When a substitutional S impurity (S_Si) in silicon (Si) (charge +1, spin 1/2, about Td symmetry, nucleus: Si with 4 Si at 2.35 to 2.36 Å, 4.5 Å from the atom with the most spin, mean of 6 alike) is calculated with DD-PBE0 on HSE06 geometries (remark: the isotropic part lacks core polarization), the ²⁹Si Fermi contact term is -3.63 MHz and the ²⁹Si anisotropic HFCC A_aniso (A∥ = A_iso + 2A_aniso) is 0.07 MHz.
When a Cl-for-C substitution neighboring a P-for-Si substitution (Cl_C–P_Si) in 4H-silicon carbide (4H polytype, charge -1, spin 1/2, on the hexagonal site of C and the quasi-cubic site of Si, about C1 symmetry, nucleus: Si with 4 C at 1.88 to 1.89 Å, 2.68 Å from the atom with the most spin) is calculated with DFT-HSE06 (remark: the isotropic part lacks core polarization), the ²⁹Si Fermi contact term is -25.2 MHz and the ²⁹Si anisotropic HFCC A_aniso (A∥ = A_iso + 2A_aniso) is -1.46 MHz.